r2SCAN ΔSCF predicts that an O atom (neighbours Zn at 1.88 Å (which has 4 O), In at 2.12 Å (6 O), In at 2.17 Å (6 O), In at 2.60 Å (5 O); 2.65 Å from the defect) at interstitial H (charge -1; as H on metal; nearest metals In at 1.9 Å, In at 1.9 Å, Zn at 3.5 Å, Zn at 3.5 Å and In at 3.6 Å) in amorphous In-Ga-Zn oxide (In:Ga:Zn = 4:2:3) (remark: not checked against measurements; a learned potential made the glass; usually not the lowest form at this charge; includes a lasting rearrangement of the glass; without the cell's charged background, about 0.2 eV higher per unit of positive charge) has an O 1s BE shift vs. mean O BE of the defect-free film of -0.71 eV.
DFT-LDA gives the perovskite polymorph of SrHfO3 ((111) film at 0% biaxial strain, space group Pnma, pseudocubic axes a ≤ b ≤ c, single domain at 0 K and fixed strain) (remark: not checked against measurements) a secant permittivity along the film normal between ±1 MV/cm of 29.2, an out-of-plane polarization change ΔP_⊥ under an applied field of 1 MV/cm of 2.50 μC cm⁻² and an ESD (1 MV/cm, field normal to film) of 1.25 J/cm³.
r2SCAN meta-GGA gives an In atom (neighbours O at 2.12, 2.12, 2.20 and 2.20 Å; H at 1.84 Å; nearest metal Ga at 3.19 Å; 1.84 Å from the defect) at an O vacancy holding two H (charge +2; as one H on metal and a hydroxyl; the missing O was bonded to 2 In, 1 Ga and 1 Zn; nearest metals In at 2.0 Å, In at 2.2 Å, Ga at 2.2 Å, Zn at 2.9 Å and Ga at 3.4 Å) in amorphous InGaZnO_x (In/Ga/Zn molar ratio 3/1/2) (remark: such values missed their lab check, which had only other elements; a learned potential made the glass) a QCC C_Q for In-115 of -158 MHz and an asymmetry parameter η of the electric field gradient tensor of 0.57.
rev-vdW-DF2 predicts that SiCl2N(C(CH3)(NCH(CH3)2))(CH(CH3)2)/NiSi2(111) (Si-terminated) has a net charge of the adsorbed species by Bader analysis of -0.49 e, an adsorption-induced work function shift Δφ for a surface area of 1.54 nm² per adsorbate of -1.00 eV and a highest unscaled harmonic adsorbate frequency ω_max of 3134 1/cm.
r2SCAN with HSE06 band edges predicts that the Gd_{Hf} defect in HfO2 [P4_2/nmc, #137] (growth conditions chosen to minimise the dopant's formation energy, chemical potentials of -8.06 eV (Gd) and -9.07 eV (Hf) referenced to the elements) (remark: the guest's 4f shell is frozen; not checked against measurements) has a defect formation energy of the -1 charge state for E_F at the valence band edge of 2.86 eV and a formation energy with the Fermi level at midgap of -0.32 eV.
r2SCAN+rVV10 gives the etch step (*Si)GeF3 + F(g) → *Si• + GeF4(g) (F• breaking the last Ge-Si back bond, from the Ge side; once the site has reacted with 2 F2; Ge in place of the reacting Si atom) on Si(100)-(2×1) passivated with one F per dimer atom (two per dimer) (simulation cell with a 1.18 nm² cross-section parallel to the surface) (remark: not checked against measurements; its electronic state is in doubt) a reaction energy to the adsorbed products, referenced to the separated reactants, excluding desorption of -3.31 eV and a product desorption energy of 0.60 eV.
ωB97M-V//ωB97X-D3(BJ) gives the gas-phase ion-pair formation e⁻ + SnBrI3 → SnBrI2⁺ + I⁻ + e⁻ (remark: not checked against measurements) a thermochemical reaction threshold ΔE(0 K) of 7.19 eV.
LAK on r2SCAN geometries gives an In atom (bonded to 5 O and 1 H; to 5 O without the defect; 1.93 Å from the defect) at interstitial H (charge -1; as H on metal; nearest metals In at 1.8 Å, In at 1.9 Å, In at 2.6 Å, Zn at 3.2 Å and In at 3.6 Å) in amorphous InGaZnO4 (cooled at 270 K/ps) (remark: such values missed their lab check, which had only other elements; a learned potential made the glass; usually not the lowest form at this charge) a QCC C_Q for In-115 of -196 MHz.
r2SCAN+rVV10 predicts that one W atom on free-standing graphene with a divacancy whose 4 rim atoms are replaced by N and O in turn (remark: this method missed its lab check) has an E_TS − E_free atom for penetration through the sheet of -2.97 eV, an E_TS for penetration vs. bulk W of 5.39 eV and an energy of the penetration transition state referenced to the adatom on the pristine sheet of -2.38 eV.
HSE06 on r2SCAN+rVV10 geometries gives Pca2₁ ZrO2 with 6.25% Ge on the cation sites ((001) layer under equibiaxial strain of -2%, one Zr30Ge2O64 special quasi-random cell, domain-wall-free switching with interchange of spacer and polar sublayers) (remark: not checked against measurements) an activation barrier for ferroelectric switching of 20.2 meV per formula unit.
r2SCAN+rVV10 gives a freestanding (101)-oriented rutile TiO2 (P42/mnm) film 6 cation layers thick (cell: 2×1, cell area: 50 Å², H2O uptake: 5 per face per cell) (remark: not checked against measurements; some molecules are loosely bound and turn easily; sensitive to the arrangement of H) an average metal–oxygen bond distance for O bonded to 2 cations on the side with the higher vacuum level of 1.83 Å, a mean Bader charge q_B of oxygen with 2 cation neighbours at the face where the vacuum level is higher of -1.11 e, an average metal–oxygen bond distance for O bonded to 3 cations on the side with the higher vacuum level of 1.97 Å, a mean Bader charge q_B of oxygen with 3 cation neighbours at the face where the vacuum level is higher of -1.19 e, an average bond distance d_avg on the higher-vacuum-level face for OH coordinated by 1 cation of 1.95 Å and a mean QTAIM charge of OH bonded to 1 cation at the surface with the higher vacuum energy level of -0.62 e.
HSE06 on r2SCAN geometries gives an excess Ni atom in non-crystalline Al2O3 (q = +2 e, Fermi level in mid-gap, arithmetic mean over the global-minimum sites of the cells) (remark: not checked against measurements; a learned potential made the glass; the glass settled further in some cells) a solution energy relative to an isolated Ni atom of -2.94 eV.
r2SCAN+rVV10 gives the reaction La* + 3 F* + 2 C2H6(g) → La vacancy + LaF(C2H5)2(g) + 2 HF(g) at a top La atom (originally bonded to 9 F) on LaF3 (0001) (simulation cell with a 1.33 nm² cross-section parallel to the surface) (remark: this method missed its lab check on which materials etch) an overall reaction energy, normalised to the number of atoms removed of 11.87 eV.
r2SCAN+rVV10 predicts that zinc blende ZnO doped with 25% Sr on the cation sites (σ = 0, single SQS configuration, Zn36Sr12O48) (remark: not checked against measurements) has an a-axis length of 4.742 Å.
ωB97M-V//r2SCAN+rVV10 gives an inhibitor layer of iodoethane (bound by EtI + H* → C2H5* + HI) on non-crystalline Al2O3 with 7.2 surface OH groups per square nanometer (cell footprint 1.11 nm²) (remark: r2SCAN+rVV10 missed its lab check on layers' densities and losses; one patch of a glass that a learned potential made; the full layer is unfavourable at 200 °C and 100 Pa; the slab has a lower form) a saturated surface coverage, with filling stopped when sites run out or the energy gain per further molecule is more than 0.6 eV below that of the first of 5.4 molecules per nm².
rev-vdW-DF2 predicts that SiH3(NiPr2) on clean C54-TiSi2(001) (associative (non-dissociative) adsorption at 0.64 nm⁻²) (remark: not checked against measurements; the thin slab distorts; the surface is metastable, as it has a lower form; a bond of the surface opens) has an E_ad (negative values indicate attraction to the surface) of -1.45 eV.
r2SCAN + a Boltzmann size-effect model predicts that half-Heusler MgCuSn (monocrystalline with (001) top facet, current flow along [110], zero surface specularity) (remark: not checked against measurements; its bulk resistivity comes from a calculation that missed its lab check) has a resistivity of a 5 nm wide square wire at 295 K of 28.3 micro-ohm cm, a resistivity of a 10 nm wide square wire at 295 K of 16.8 micro-ohm cm and a resistivity of a 20 nm wide square wire at 295 K of 11.1 micro-ohm cm.
rev-vdW-DF2//r2SCAN+rVV10 predicts that the reaction [C4H8O]H* + Hf(NMe2)4 → [C4H8O]Hf(NMe2)3* + HNMe2 (Hf(NMe2)4 = tetrakis(dimethylamido)hafnium) at a full inhibitor layer of butanal (bound by butanal + H* → C4H9O*; 3.0 per nm²) on hydroxylated m-ZrO2(-111) with 4.5 × 10¹⁴ bridging OH/cm² (cell footprint 1.33 nm²) (remark: not checked against measurements) has an adsorbed-product state energy with respect to the isolated reactants of -0.92 eV and a reaction energy from the separated reactants to the separated products of -0.30 eV.
PBEsol + Kubo-Greenwood predicts that chemical (antisite) disorder in Re2Al [I4/mmm, #139] (LRO parameter 0.74, ordered = 1, random = 0, no phonons, orientation-averaged) (remark: not checked against measurements; a cell changed shape, which a film might not allow) has a ρ_0 of 205 micro-ohm cm.
r2SCAN+rVV10 gives the reaction Mg* + 2 Cl* + PMe3(g) → Mg vacancy + MgCl2(PMe3)(g) at a top Mg atom (originally bonded to 5 Cl) on MgCl2 (10-14) (simulation cell with a 1.56 nm² cross-section parallel to the surface) (remark: not checked against measurements) an overall reaction energy, normalised to the number of atoms removed of 2.19 eV.
r2SCAN meta-GGA predicts that a Zn vacancy near the interface of amorphous Al2O3 on amorphous InGaZn4O7 (a-InGaZn4O7 side of interface 1, d = 2.4 Å) (remark: one site in one model; one charge is only metastable; the glass itself may hold the carrier; includes a wider rearrangement of the stack; the same calculation in HSE06 missed its lab check) has a (0/-2) charge transition level above the a-InGaZn4O7 VBM of -0.25 eV.
HSE06+rVV10 on r2SCAN+rVV10 geometries gives one Cs atom on free-standing monolayer 1H-WSe2 with one Se vacancy in the upper face (remark: the same calculation in r2SCAN+rVV10 missed its lab check) an E_ads at the most favorable site, referenced to the isolated atom, positive for binding of 2.73 eV, an E_TS − E_free atom for penetration through the sheet of 7.45 eV, an energy at the most stable site relative to an adatom on the pristine sheet of -1.31 eV and an energy of the penetration transition state referenced to the adatom on the pristine sheet of 8.86 eV.
rev-vdW-DF2 predicts that the surface reaction RhF2* + H* ⟶ RhF* + HF* on the Rh(111) slab (remark: this method missed its lab check; the saddle is only one stage's, and another may be higher; DFT didn't follow the whole path) has an E_a relative to separately adsorbed reactants of 0.90 eV.
rev-vdW-DF2//r2SCAN+rVV10 predicts that the reaction O-SiH(NMe2)2* + OH → O-Si(NMe2)2(OH)* + H (ligand's substitution by a radical; following O-H* + SiH(NMe2)3 → O-SiH(NMe2)2* + HNMe2; the grafted Si is bonded to one O of the surface) on α-cristobalite SiO2(101) with 4.9 single Si-OH groups per nm² (cell cross-section 1.63 nm² parallel to the surface) (remark: not checked against measurements) has a reaction energy from separated reactants to separated products of -1.56 eV, an E(separated products, best site found) − E(separated reactants) of -1.83 eV, a reaction energy to the adsorbed product state, referenced to the separated reactants, before desorption of -1.77 eV and a desorption energy of the gaseous product of 0.22 eV.
HSE06 hybrid DFT gives oxygen vacancy in amorphous indium–gallium–zinc oxide (In:Ga:Zn atomic ratio 5:1:3) (site-averaged, E_F at the CBM, relative to ½O2) (remark: a learned potential made the glass; not checked against measurements) an E_form, charge state +2 of 2.55 eV.
ωB97M-V//ωB97X-D3(BJ) gives gaseous CF3CH=CHCF3 (name: (E)-1,1,1,4,4,4-hexafluoro-2-butene) a C 2p contribution to the orbital occupied by the extra electron at the optimized anion geometry of 86 %, a F 2p contribution to the orbital occupied by the extra electron at the optimized anion geometry of 9 % and an rms radius of the anion orbital holding the extra electron after geometry relaxation of 1.8 Å.
r2SCAN meta-GGA predicts that wurtzite Al0.67Sc0.33N with Mg on 4.17% of the cation sites and O on 4.17% of the anion sites (stress-free, one quasi-random Al30Sc16Mg2N46O2 cell, uniform polarization reversal through the layered hexagonal structure) has a P_s along c (ΔP/2) of 105.4 μC cm⁻².
LC-ωPBE-D3(BJ)/SMD//B3LYP-D4 with no outer waters predicts that the aqueous conversion of [Mn(NH3)3(H2O)3]²⁺ (octahedral, sextet) to [Mn(NH3)3(H2O)]²⁺ (tetrahedral, sextet) (balanced by liquid water) (remark: not checked against measurements) has a standard Gibbs energy change (ΔG°, 25 °C) of 9.1 kJ mol⁻¹.
RPBE on r2SCAN geometries gives Sn on W's site in amorphous W4N (mean over sites) (remark: not checked against measurements; a learned potential made the glass; only 1 site gave a value; sites were chosen for an easy hop of the host's atom) a hopping barrier to a neighbouring vacant W site of 0.39 eV and a vacancy-assisted diffusion activation energy measured from the W self-diffusion value (difference of migration barriers, less the binding to the vacancy) of -1.66 eV.
r2SCAN+rVV10 predicts that BMe3 adsorbed on Si0.5Ge0.5(100)-(2×1), with one H on each dimer atom (coverage 0.82 per nm², intact) (remark: one random arrangement of the alloy) has a net charge of the adsorbed species by Bader partitioning of -0.03 e and an adsorbate-induced shift of the vacuum level of -0.04 eV.
optB88-vdW//PBE0-D3(BJ) gives the gas-phase reaction Al(EtCp)Cl2 → Al(CH3)Cl2 + cyclo[C(CH2)CHCHCHCH] (remark: not checked against measurements) a 298 K enthalpy of reaction of 129.0 kJ mol⁻¹.
LAK on r2SCAN geometries gives heavily Ge-doped ZnO (P6₃mc) at a doping level of 8.8×10²⁰ cm⁻³ (2.08% of Zn replaced) (neutral dopants arranged periodically, fixed undoped r2SCAN cell, without spin-orbit interaction) (remark: the same calculation in HSE06 missed its lab check) a computed ΔE_g on doping (host-like band edges) of -0.122 eV.